First-principles data

1. otherwise hydrogen-saturated 2×1 silicon (001) surface, band of the bend of GeH bonded to Ge and two Si (4 modes per cell) at the reacting site after the step Cl* + H* → HCl(g) (with one atom from each of two neighbouring top atoms that aren't dimerised (GeH-Cl and GeH-H); each site atom also has an outer H), slab model with a cell area of 2.4 nm²: rev-vdW-DF2 (remark: not checked against measurements; the product may have lower forms) infrared intensity (per cell, field normal to the surface) 0.3 km/mol